## gas-phase dissociative ionization e⁻ + MoCl3(OEt) → MoCl3⁺ + OEt + 2 e⁻
B2GP-PLYP-D3(BJ)//ωB97X-D3(BJ) results
remark: not checked against measurements; a structure keeps a stray imaginary mode
thermodynamic threshold (T = 0 K): 12.34 eV

## CHBrI + H⁻ channel of DEA to gaseous CH₂BrI
CCSD(T)//ωB97X-D3(BJ) results
remark: not checked against measurements
thermodynamic threshold (T = 0 K): 3.38 eV

## gas-phase dissociative ionization e⁻ + WOCl4(NCMe) → WOCl4 + MeCN⁺ + 2 e⁻, NCMe: acetonitrile
PBE0-D3(BJ)//ωB97X-D3(BJ) results
remark: not checked against measurements
thermodynamic threshold (T = 0 K): 12.47 eV

## reaction BBr₃(py)(g) + e⁻ → BBr₂(py)(g) + Br⁻(g), py: pyridine
B2GP-PLYP-D3(BJ)//ωB97X-D3(BJ) results
remark: not checked against measurements; spin-contaminated
thermodynamic threshold (T = 0 K): -0.12 eV

## gas-phase ion-pair formation e⁻ + SiCl3(OiPr) → SiCl2(OiPr)⁺ + Cl⁻ + e⁻
ωB97M-V//ωB97X-D3(BJ) results
remark: not checked against measurements
thermodynamic threshold (T = 0 K): 8.26 eV

## gas-phase dissociative ionization e⁻ + SnEtCl3 → SnCl3 + C2H5⁺ + 2 e⁻
B2GP-PLYP-D3(BJ)//ωB97X-D3(BJ) results
remark: not checked against measurements
thermodynamic threshold (T = 0 K): 10.85 eV

## gas-phase dissociative ionization e⁻ + MoOCl(NEtMe) → MoCl(NEtMe) + O⁺ + 2 e⁻
r2SCAN-D4//ωB97X-D3(BJ) results
remark: not checked against measurements; a ground state's spin is unsure
thermodynamic threshold (T = 0 K): 20.35 eV

## reaction GaHCl(g) + e⁻ → GaH⁻(g) + Cl(g)
r2SCAN-D4//ωB97X-D3(BJ) results
remark: not checked against measurements
thermodynamic threshold (T = 0 K): 2.88 eV

## reaction ZrBr₄(g) + e⁻ → ZrBr₃⁻(g) + Br(g)
PBE0-D3(BJ)//ωB97X-D3(BJ) results
remark: not checked against measurements; a ground state's spin is unsure
thermodynamic threshold (T = 0 K): 2.68 eV

## the gas-phase dissociative electron attachment e⁻ + SnHBr3 → SnHBr2 + Br⁻
B2GP-PLYP-D3(BJ)//ωB97X-D3(BJ) results
remark: not checked against measurements
thermodynamic threshold (T = 0 K): -0.09 eV

## the gas-phase dissociative electron attachment e⁻ + SiMe(NMe2)2 → SiMe(NMe2) + NMe2⁻
PBE0-D3(BJ)//ωB97X-D3(BJ) results
remark: not checked against measurements
thermodynamic threshold (T = 0 K): 1.88 eV

## process e⁻ + Ta(OH) → Ta⁻ + OH (DEA, gas phase)
ωB97M-V//ωB97X-D3(BJ) results
remark: not checked against measurements; an atom's spin-orbit lowering may be too small
thermodynamic threshold (T = 0 K): 4.90 eV

## gas-phase dissociative electron attachment e⁻ + C6H5I → C6H4I⁻ (SMILES Ic1[c]cccc1) + H, parent molecule: iodobenzene
PBE0-D3(BJ)//ωB97X-D3(BJ) results
remark: not checked against measurements
thermodynamic threshold (T = 0 K): 2.98 eV

## the gas-phase dissociative electron attachment e⁻ + ZnCl(NEt2) → ZnCl + NEt2⁻
PBE0-D3(BJ)//ωB97X-D3(BJ) results
remark: not checked against measurements
thermodynamic threshold (T = 0 K): 2.23 eV

## the gas-phase dissociative electron attachment e⁻ + CaCl → Ca + Cl⁻
CCSD(T)//ωB97X-D3(BJ) results
remark: not checked against measurements
thermodynamic threshold (T = 0 K): 0.57 eV

## gas-phase ion-pair formation e⁻ + Ru(dmae) → Ru⁻ + dmae⁺ (rearranged) + e⁻, dmae: 2-dimethylaminoethoxo
B2GP-PLYP-D3(BJ)//ωB97X-D3(BJ) results
remark: not checked against measurements; a ground state's spin is unsure; spin-contaminated; an atom's spin-orbit lowering may be too small
thermodynamic threshold (T = 0 K): 7.21 eV

## gas-phase dissociative electron attachment e⁻ + La(iPrCp) → La⁻ + iPrCp
ωB97M-V//ωB97X-D3(BJ) results
remark: not checked against measurements; a ground state's spin is unsure; spin-contaminated; an atom's spin-orbit lowering may be too small
thermodynamic threshold (T = 0 K): 3.81 eV

## the gas-phase dissociative ionization e⁻ + Zn(OH)2 → Zn(OH) + OH⁺ + 2 e⁻
CCSD(T)//ωB97X-D3(BJ) results
remark: not checked against measurements
thermodynamic threshold (T = 0 K): 17.27 eV

## polar dissociation of an isolated Co(CO)₃ molecule to Co(CO)₂⁻ and CO⁺ by electron impact
r2SCAN-D4//ωB97X-D3(BJ) results
remark: not checked against measurements; a ground state's spin is unsure
thermodynamic threshold (T = 0 K): 14.54 eV

## gas-phase dissociative electron attachment e⁻ + Ta(NMe2)4 → Ta(NMe2)3⁻ + NMe2
PBE0-D3(BJ)//ωB97X-D3(BJ) results
remark: not checked against measurements
thermodynamic threshold (T = 0 K): 3.65 eV

## Cl⁺ fragment ion production via e⁻ + AlCl₃ → AlCl₂ + Cl⁺ + 2e⁻ in the gas phase
r2SCAN-D4//ωB97X-D3(BJ) results
remark: not checked against measurements
thermodynamic threshold (T = 0 K): 17.89 eV

## gas-phase dissociative ionization e⁻ + GeMe3(acac) → GeMe3⁺ + acac + 2 e⁻, acac: acetylacetonato
B2GP-PLYP-D3(BJ)//ωB97X-D3(BJ) results
remark: not checked against measurements
thermodynamic threshold (T = 0 K): 9.74 eV

## the gas-phase dissociative ionization e⁻ + TeH(NCO) → Te(NCO)⁺ + H + 2 e⁻
CCSD(T)//ωB97X-D3(BJ) results
remark: not checked against measurements
thermodynamic threshold (T = 0 K): 11.32 eV

## gas-phase dissociative ionization e⁻ + CoCl2(OMe2) → CoCl(OMe2)⁺ + Cl + 2 e⁻
ωB97M-V//ωB97X-D3(BJ) results
remark: not checked against measurements
thermodynamic threshold (T = 0 K): 10.99 eV